Computed values

cyclic fragment cyclo[C(CH)CCHCHCH] on the Si-terminated IrSi(011) slab (cell axes b < a < c); rev-vdW-DF2; shortest interfacial C–Si bond, adsorbate C to surface Si 1.85 Å; shortest interfacial C–Ir bond, adsorbate C to surface Ir 2.21 Å; length of the longest C-C bond within the adsorbed species 1.48 Å
CH2CH adsorbed on Si-terminated hexagonal MoSi2(10-11); rev-vdW-DF2; shortest interfacial C–Si bond, adsorbate C to surface Si 1.87 Å; shortest interfacial C–Mo bond, adsorbate C to surface Mo 2.34 Å; longest intra-adsorbate C-H bond length 1.10 Å; length of the C–C bond in the adsorbed state 1.40 Å
CH3C(C)CH3 on Si-terminated Mo5Si3(110); rev-vdW-DF2; shortest interfacial C–Si bond, adsorbate C to surface Si 1.87 Å; shortest interfacial C–Mo bond, adsorbate C to surface Mo 2.32 Å; length of the longest C-C bond within the adsorbed species 1.51 Å
SiI3CH2CHCH2 adsorbed on Si-terminated MnP-type RhSi(011) (axes b < a < c); rev-vdW-DF2; shortest interfacial C–Si bond, adsorbate C to surface Si 1.94 Å; shortest interfacial I–Rh bond, adsorbate I to surface Rh 2.82 Å; length of the longest C-C bond within the adsorbed species 1.57 Å; C-Si bond length of the adsorbed species 1.89 Å; longest intra-adsorbate Si-I bond length 2.52 Å
C2* on NiSi(010) (Ni/Si termination, cell with b < a < c); rev-vdW-DF2 (remark: the surface itself rearranges); shortest interfacial C–Si bond, adsorbate C to surface Si 1.84 Å; shortest interfacial C–Ni bond, adsorbate C to surface Ni 2.00 Å; length of the C–C bond in the adsorbed state 1.31 Å
cyclo[CCCHCHCH] adsorbed on Si-terminated ZrSi2(021) (axes c < a < b); rev-vdW-DF2; shortest interfacial C–Si bond, adsorbate C to surface Si 1.91 Å; shortest interfacial C–Zr bond, adsorbate C to surface Zr 2.56 Å; length of the longest C-C bond within the adsorbed species 1.50 Å; C-H bond length of the adsorbed species 1.09 Å
adsorbed cyclo-CCHCHCHCH on the Si-terminated (210) surface of TiSi (indexed with b < c < a); rev-vdW-DF2; shortest interfacial C–Si bond, adsorbate C to surface Si 1.85 Å; shortest interfacial C–Ti bond, adsorbate C to surface Ti 2.28 Å; length of the longest C-C bond within the adsorbed species 1.44 Å; longest intra-adsorbate C-H bond length 1.11 Å
adsorbed CH2OH on Co/Si-terminated CoSi(100); rev-vdW-DF2; shortest interfacial C–Si bond, adsorbate C to surface Si 1.95 Å; shortest interfacial O–Co bond, adsorbate O to surface Co 2.08 Å; C-H bond length of the adsorbed species 1.10 Å; C-O bond length of the adsorbed species 1.48 Å; O-H bond length of the adsorbed species 0.98 Å
adsorbed CH2NH on Si-terminated C54-TiSi2(111); rev-vdW-DF2; shortest interfacial C–Si bond, adsorbate C to surface Si 2.08 Å; shortest interfacial C–Ti bond, adsorbate C to surface Ti 2.50 Å; shortest interfacial N–Si bond, adsorbate N to surface Si 1.79 Å; shortest interfacial N–Ti bond, adsorbate N to surface Ti 2.19 Å; C-H bond length of the adsorbed species 1.10 Å; C-N bond length of the adsorbed species 1.47 Å
CH2 on Si-terminated TaSi2(10-12); rev-vdW-DF2 (remark: the surface itself rearranges); shortest interfacial C–Si bond, adsorbate C to surface Si 1.91 Å; shortest interfacial C–Ta bond, adsorbate C to surface Ta 2.37 Å; shortest interfacial H–Ta bond, adsorbate H to surface Ta 2.15 Å; longest intra-adsorbate C-H bond length 1.14 Å
C2H2 adsorbed on Si-terminated NbSi2(10-12); rev-vdW-DF2; shortest interfacial C–Si bond, adsorbate C to surface Si 1.87 Å; shortest interfacial C–Nb bond, adsorbate C to surface Nb 2.37 Å; C-H bond length of the adsorbed species 1.10 Å; length of the C–C bond in the adsorbed state 1.42 Å
adsorbed CNH2 on the Si-terminated (011) facet of PtSi (axes chosen so that b < a < c); rev-vdW-DF2 (remark: the surface itself rearranges); shortest interfacial C–Si bond, adsorbate C to surface Si 1.89 Å; C-N bond length of the adsorbed species 1.33 Å; N-H bond length of the adsorbed species 1.02 Å
CH2C(CH)CH2 adsorbed on Ru/Si-terminated CsCl-type RuSi(110); rev-vdW-DF2; shortest interfacial C–Si bond, adsorbate C to surface Si 1.87 Å; shortest interfacial C–Ru bond, adsorbate C to surface Ru 2.19 Å; longest intra-adsorbate C-H bond length 1.10 Å; length of the longest C-C bond within the adsorbed species 1.47 Å
cyclo[CCHCHCHCH] adsorbed on Si-terminated CoSi2(111) precovered with 16.1 Si per nm², 1.12 nm² cell; rev-vdW-DF2; shortest interfacial C–Si bond, adsorbate C to surface Si 1.89 Å; length of the longest C-C bond within the adsorbed species 1.52 Å; longest intra-adsorbate C-H bond length 1.11 Å
CNH adsorbed on the (010) surface of ScSi with mixed Sc/Si termination (lattice parameters c < a < b); rev-vdW-DF2; shortest interfacial C–Si bond, adsorbate C to surface Si 1.89 Å; shortest interfacial C–Sc bond, adsorbate C to surface Sc 2.29 Å; shortest interfacial N–Sc bond, adsorbate N to surface Sc 2.23 Å; C-N bond length of the adsorbed species 1.43 Å; N-H bond length of the adsorbed species 1.03 Å
CF3COOH adsorbed on bare Si(100), with buckled dimers (p(2×2)), coverage 0.85 per nm², intact; r2SCAN+rVV10 (remark: at best metastable, as a reacted form is lower in r2SCAN+rVV10); closest bonding distance of adsorbate C to surface Si 1.99 Å; closest bonding distance of adsorbate O to surface Si 1.72 Å; largest C-O bond length change upon adsorption 0.229 Å; maximum change in C–C bond length upon adsorption -0.019 Å; largest C-F bond length change upon adsorption 0.019 Å